Simulation summary

When NiAuCo in I4mm is calculated with PBEsol, the compression modulus is 201 GPa.
We ran SCAN on LaYSi$_2$ in Amm2 (lattice parameters set to CaLaSi$_2$ values) and found that its average DOS within approximately ±0.2 eV of the Fermi level is 0.652 states/eV per atom and its mean Fermi velocity ⟨v$_F$⟩ is 3.323 10⁵ m/s.
We ran TM on AlScY$_2$S$_6$ in R3 and found that its harmonic mean of the directional hole effective masses is 0.536 m_e.
When SrAg2SiSe4 in I-42m is calculated with HSE06, the ΔE$_f$ is -0.87 eV per atom.
We ran PBEsol on GaIr$_2$Mo in P4/mmm and found that its lowest Γ-point phonon frequency excluding acoustic modes (imaginary reported as negative) is 100.8 1/cm, its e-ph resistivity at room temperature (I ∥ ab) is 12.09 uOhm cm, its c-axis ρ$_e$-ph at room temperature is 9.892 uOhm cm, its electron-phonon interaction constant lambda is 0.489 and its conduction-electron mean free path at room temperature is 12.56 nm.
When B2 TiRu in Pm-3m is calculated with r²SCAN-L, the average DOS within approximately ±0.4 eV of the Fermi level is 0.287 states/eV per atom.
We ran HSE06 on MoZrSe$_3$Te in P3m1 (-1% equibiaxial strain in (0001)) and found that its average DOS within approximately ±0.2 eV of the Fermi level is 0.285 states/eV per atom.
We ran HSE06 on Pd4CuGaAs in P4/mmm and found that its volume is 15.1 Å³/atom.
We ran SCAN on Pt$_2$MoW in P4/mmm (lattice parameters set to WMoRh$_2$ values) and found that its average DOS within approximately ±0.2 eV of the Fermi level is 0.845 states/eV per atom and its mean Fermi velocity ⟨v$_F$⟩ is 3.941 10⁵ m/s.
We ran HSE06 on yttrium sulfide in C2/m and found that its calculated bandgap energy is 2.62 eV. When Y2S3 (monoclinic, P21/m) is measured, the band gap is 2.58 eV.
When Ru$_3$Ti$_2$Nb in P4/mmm is calculated with revTPSS (remark: doubtful: it includes the strain energy of another functional's geometry), the ΔE$_f$ is -0.59 eV per atom.
We ran r2SCAN on GaBP$_2$ in P$\bar{4}$m2 (+1.6% axial strain along [100] at fixed cross-section) and found that its elastic strain energy is 3.002 meV per atom and its tension-positive uniaxial stress is 3.765 GPa.
When PtBaS in P6$_3$/mmc is calculated with PBEsol, the ΔE$_f$ is -1.17 eV per atom.
When Al$_2$Ga$_5$InAs$_8$ in R3m is calculated with PET-OMAD-S (machine-learned potential), the C$_{44}$ is 30.04 GPa, the Voigt-Reuss-Hill Poisson ratio ν$_{VRH}$ is 0.267, the calculated Vickers hardness (empirical relation) is 5.181 GPa, the v$_L$ (polycrystal) is 4.673 km/s, the aggregate shear-wave velocity V$_S$ is 2.635 km/s and the Debye temperature from elastic wave velocities is 304.9 K.
When Rb3LaCl6 in R-3 is calculated with HISS, the volume is 38.5 Å³/atom.
When GaInNAs in Pmn21 is calculated with r2SCAN, the largest Ga–ligand distance in the first coordination shell is 1.940 Å.